LAK on r2SCAN geometries gives an O atom (bonded to 3 In and 1 Ga; 3.03 Å from the defect) at interstitial H (charge -1; as a hydroxyl; nearest metals Zn at 2.3 Å, In at 2.5 Å, In at 2.6 Å, In at 3.0 Å and Ga at 3.5 Å) in underdense amorphous InGaZnO₄ of density 5.53 g/cm³ (remark: such values missed their lab check; a learned potential made the glass; metals trap two of the electrons, and in HSE06 such forms are almost never as stable as charge +1; includes a lasting rearrangement of the glass) an electric quadrupole coupling constant C_Q of the O-17 nucleus of -2.83 MHz.
DFT (r2SCAN) predicts that an O atom (bonded to 3 In and 1 Zn; 2.54 Å from the defect) at interstitial H (charge -1; as H on metal; nearest metals Zn at 1.6 Å, Zn at 1.7 Å, In at 2.7 Å, Zn at 2.7 Å and In at 2.8 Å) in amorphous In-Zn oxide (In:Zn = 1:3) (remark: such values missed their lab check; a learned potential made the glass; usually not the lowest form at this charge) has an electric quadrupole coupling constant C_Q of the O-17 nucleus of -1.62 MHz and a η (EFG) of 0.87.